DFT results

Task: estimate the PET-OMat-S (machine-learned potential) result for MnGe$_{2}$ [I4/mmm, #139].
Answer: bulk modulus 144 GPa

Task: estimate the PBEsol result for Mg$_{3}$SSe$_{2}$ [P3m1, #156].
Answer: bulk modulus 51 GPa